Q: What does HISS give for the As_N-V_N complex in gallium nitride (spin magnetic moments of 1 and 0 μB in charge states 0 and -1, respectively) (remark: such values missed their lab check)?
A: The Franck–Condon energy EFC in final charge state 0, from the ground-state geometry of initial charge state -1 is 0.78 eV, the S (q = 0, from the q = -1 geometry) is 26, the ħΩ (charge 0, 0/-1 configuration coordinate) is 26 meV, the Franck–Condon energy EFC in final charge state -1, from the ground-state geometry of initial charge state 0 is 0.80 eV, the S (q = -1, from the q = 0 geometry) is 24 and the ħΩ (charge -1, 0/-1 configuration coordinate) is 29 meV.

Q: What does DD-r2SCAN give for the Au_Hf defect in ordered Hf0.5Zr0.5O2 [Pc] (spin magnetic moments of 0 and 1 μB in charge states -3 and -4, respectively) (remark: it has rearranged away from the named sites; one charge is never the lowest (negative U); such values missed their lab check)?
A: The Franck–Condon energy EFC in final charge state -3, from the ground-state geometry of initial charge state -4 is 1.57 eV, the S (q = -3, from the q = -4 geometry) is 95, the ħΩ (charge -3, -3/-4 configuration coordinate) is 14 meV and the ħΩ (charge -4, -3/-4 configuration coordinate) is 18 meV.

Task: estimate the DD-r2SCAN result for the Bi_Si-N_i complex in silicon (spin magnetic moments of 0 and 1 μB in charge states +2 and +1, respectively) (remark: such values missed their lab check).
Answer: Franck–Condon energy EFC in final charge state +2, from the ground-state geometry of initial charge state +1 0.18 eV, S (q = +2, from the q = +1 geometry) 9.7, ħΩ (charge +2, +2/+1 configuration coordinate) 19 meV, Franck–Condon energy EFC in final charge state +1, from the ground-state geometry of initial charge state +2 0.12 eV, S (q = +1, from the q = +2 geometry) 6.6 and ħΩ (charge +1, +2/+1 configuration coordinate) 19 meV

Task: estimate the DFT (r2SCAN) result for N on O's site next to Si on Ga's site in InGaZnO4 [P2/m] (with its cations ordered, on the O site with 2 Ga + 2 Zn neighbours at a mean 2.03 Å, net spin 1 μB at charge +1 and 0 μB at charge 0) (remark: such values missed their lab check).
Answer: Franck–Condon energy EFC in final charge state +1, from the ground-state geometry of initial charge state 0 0.80 eV, S (q = +1, from the q = 0 geometry) 30, ħΩ (charge +1, +1/0 configuration coordinate) 20 meV, Franck–Condon energy EFC in final charge state 0, from the ground-state geometry of initial charge state +1 1.08 eV, S (q = 0, from the q = +1 geometry) 41 and ħΩ (charge 0, +1/0 configuration coordinate) 22 meV